Ta₈C₃N₅ (space group Pmm2, no. 25), Pmm2-ordered, unlike-pair fraction 46% by DFT (PBE) -> crystallographic density Dx 14.63 g/cm3, average nearest-neighbor distance 2.191 angstrom, lattice constant a 3.139 angstrom, lattice constant b 4.429 angstrom, unit-cell edge length c 12.69 angstrom
B₄N₃P (space group Cm, no. 8), under biaxial strain of +0.75% in the (001) plane by HSE06@PBE -> theoretical electronic band gap 2.3 eV
VC (space group P6̄m2, no. 187), under biaxial strain of -1% in the (0001) plane by DFT (PBEsol) -> out-of-plane strain normal to (0001) 0.508 %
MgSnZn2O4 (space group Cm), +4.5% uniaxial strain along [001] by DFT-LDA -> E(ε) − E(0) 5.530 meV/atom, uniaxial stress (tension positive) 2.917 GPa